Q: What does r²SCAN+rVV10 give for a Pca2_1 Hf<sub>0.5</sub>Zr<sub>0.5</sub>O<sub>2</sub> (111) slab in vacuum (6 cation layers) (polar axis c, Hf and Zr in alternate planes, bare) (remark: not checked against measurements)?
A: The mean bond distance from O to its 2 nearest-neighbor cations at the surface the polarization points toward is 2.05 Å, the average Bader charge of 2-fold coordinated O on the positive polar surface is -1.31 e, the mean bond distance from O to its 3 nearest-neighbor cations at the surface the polarization points toward is 2.15 Å, the average Bader charge of 3-fold coordinated O on the positive polar surface is -1.34 e, the mean bond distance from O to its 4 nearest-neighbor cations at the surface the polarization points toward is 2.18 Å and the average Bader charge of 4-fold coordinated O on the positive polar surface is -1.35 e.